First-principles data

[BLYP] titanium aluminide (11-20) surface (space group No. 187), 10.1 Å thick film (remark: doubtful: it includes the strain energy of another functional's geometry): surface formation energy = 0.98 J/m²
[optB88-vdW] Co2Al5 (100) surface (space group No. 12), 12.6 Å thick film (remark: doubtful: it includes the strain energy of another functional's geometry): surface formation energy = 1.50 J/m²
[SevenNet-l3i5 (machine-learned potential)] collapsed tetragonal Ca122 (101) surface, 11.0 Å thick film: surface formation energy = 0.88 J/m²
[DFT (LDA)] MgZnO2 (11-20) surface (space group No. 187), 5.2 Å thick film (remark: doubtful: it includes the strain energy of another functional's geometry): surface formation energy = 1.53 J/m²
[rSCAN] antifluorite Mg2Ge (space group Fm-3m), (111) surface, 7.3 Å film (remark: doubtful: it includes the strain energy of another functional's geometry): surface formation energy = 0.63 J/m²
[DFT (LDA)] 2H-silver (10-10) surface, 14.9 Å thick film (remark: doubtful: it includes the strain energy of another functional's geometry): surface formation energy = 1.16 J/m²; vs experimental value: Ag (Fm-3m): mean surface energy 1.14 J/m²
[PBEsol+U] sodium lanthanum titanate (100) surface (space group No. 121), 10.9 Å thick film (remark: doubtful: it includes the strain energy of another functional's geometry): surface formation energy = 1.26 J/m²
[DFT-PBE] FeB-type titanium monosilicide (100) surface (space group No. 62), 9.8 Å thick film: surface formation energy = 2.33 J/m²
[PET-OMAD-S (machine-learned potential)] Heusler LiAg2Sn (110) surface, 4.6 Å thick film: surface formation energy = 0.68 J/m²
[DFT-PBEsol] NiCu4 (space group R-3m), (10-11) surface, 4.3 Å film: surface formation energy = 2.03 J/m²
[DFT-PBE] aluminum oxide (11-20) surface (space group No. 148), 7.2 Å thick film (remark: doubtful: it includes the strain energy of another functional's geometry): surface formation energy = 1.72 J/m²; vs experimental value: Al2O3 (phase not stated): mean surface energy 0.905 J/m² (polycrystal)
[MEAM (force field)] L10 CoNi (110) surface (space group No. 123), 10.3 Å thick film: surface formation energy = 1.97 J/m²
[DFT-r2SCAN] zircon-type hafnium silicate (110) surface, 11.7 Å thick film (remark: doubtful: it includes the strain energy of another functional's geometry): surface formation energy = 1.53 J/m²
[optB86b-vdW] GaAl (space group R-3m), (10-10) surface, 10.1 Å film (remark: doubtful: it includes the strain energy of another functional's geometry): surface formation energy = 0.76 J/m²
[revPBE] YPtZn (space group I4mm), (110) surface, 9.9 Å film (remark: doubtful: it includes the strain energy of another functional's geometry): surface formation energy = 0.89 J/m²
[DFT-PBEsol] SrLa (11-20) surface (space group No. 187), 9.6 Å thick film: surface formation energy = 0.60 J/m²